According to rev-vdW-DF2, Al(N(CH3)2)I2 adsorbed on Al-terminated Al3Ti(110) has a d_max(Al-I) within the adsorbate of 2.85 angstrom.